## AcZrN₂ (P4/nmm, #129)
r2SCAN results
net magnetization: 0.00 μ_B/atom

## InAsO₄ (I4₁/a, #88)
r²SCAN+rVV10 results
net magnetization: 0.00 μ_B/atom

## CaCoAlO4 (P21/m)
r2SCAN results
net magnetization: 0.00 μ_B/atom

## BaLaFeH₇ (F4̄3m, #216)
r2SCAN results
net magnetization: 0.00 μ_B/atom

## Ce₂Ru₂Al (Cmce, #64)
r2SCAN results
remark: the magnetic order is undecided
net magnetization: 0.09 μ_B/atom

## Rb₂Pd₂Pt (R3̄m, #166)
r2SCAN results
net magnetization: 0.00 μ_B/atom

## ReMn2Ni3 (P4/mmm)
PBE results
net magnetization: 0.00 μ_B/atom

## CsPaO₃ (P6₃/mmc, #194)
r²SCAN+rVV10 results
net magnetization: 0.00 μ_B/atom

## Li₂PtAl (F4̄3m, #216)
r2SCAN results
net magnetization: 0.00 μ_B/atom

## YPtGe₂ (Immm, #71)
PBEsol results
net magnetization: 0.00 μ_B/atom

## BaNb2O3(PO4)2 (R32)
r2SCAN results
net magnetization: 0.00 μ_B/atom

## Pb₂MnO₆ (P312, #149)
r²SCAN+U results
net magnetization: 0.00 μ_B/atom

## LuBiO₂Cl₂ (P2₁/m, #11)
r²SCAN+D4 results
net magnetization: 0.00 μ_B/atom

## cubic Laves phase LaAl2 (Fd-3m)
r2SCAN results
net magnetization: 0.00 μ_B/atom

## NiSe₂ (Pnnm, #58)
r²SCAN+rVV10 results
remark: the magnetic order is undecided
net magnetization: 0.14 μ_B/atom

## UFeB₄ (Cmmm, #65)
r2SCAN results
net magnetization: 0.00 μ_B/atom

## K2La6Te7 (Fm-3m)
r²SCAN+rVV10 results
net magnetization: 0.00 μ_B/atom

## TiP₂O₇ (P2₁, #4)
r²SCAN+rVV10 results
net magnetization: 0.00 μ_B/atom

## Ca₃Al₂Ge₂ (Immm, #71)
PBE results
net magnetization: 0.00 μ_B/atom

## Tb₂Al₃C₃H₂ (R3m, #160)
r2SCAN results
remark: 4f moments left out
net magnetization: 0.00 μ_B/atom

## LiNbTe₂ (P6₃/mmc, #194)
r²SCAN+rVV10 results
net magnetization: 0.00 μ_B/atom

## GeSe (P63mc)
r²SCAN+rVV10 results
net magnetization: 0.00 μ_B/atom

## Pt₄Cd₄Si (Cmmm, #65)
r2SCAN results
net magnetization: 0.00 μ_B/atom

## Na₃RhCl₆ (P3̄1c, #163)
r2SCAN results
net magnetization: 0.00 μ_B/atom

## Sc2O2S (P-3m1)
r2SCAN results
net magnetization: 0.00 μ_B/atom

## UO2Br2 (Pmna)
r²SCAN+rVV10 results
net magnetization: 0.00 μ_B/atom

## EuGe2-type SrGe₂
PBE results
net magnetization: 0.00 μ_B/atom

## CaEu₂Pt₂ (P3̄m1, #164)
PBE results
net magnetization: 2.83 μ_B/atom

## SbIO₆ (R3̄, #148)
r²SCAN+rVV10 results
net magnetization: 0.00 μ_B/atom

## 1T-Ta2CS2 (P-3m1)
r²SCAN+rVV10 results
net magnetization: 0.00 μ_B/atom

## Sn(TeO₃)₂ (P3̄, #147)
r2SCAN results
net magnetization: 0.00 μ_B/atom

## TlBaOBr (P21/m)
rev-vdW-DF2 results
net magnetization: 0.00 μ_B/atom